Simulation summary

crystal & symmetry & system & theory & workfunction [eV] \\
\hline
PrAg2Ge2(112) & I4/mmm & - & r2SCAN & 4.17 \\
dihafnium sulfide(10-10) & P63/mmc & - & r2SCAN & 4.17 \\
ditantalum silicide(101) & I4/mcm & - & r2SCAN+rVV10 & 4.06 \\
nickel disulphide(010) & Pnnm & - & r2SCAN & 4.88 \\
C54 titanium digermanide(001) & Fddd & - & r2SCAN & 4.17 \\
La2AlGe(001) & Pmmn & - & PBE & 2.21 \\
VMn(110) & Pm-3m & - & r2SCAN & 4.51 \\
Hf2Au & I4/mmm & (103) surface & r2SCAN+rVV10 & 4.22 \\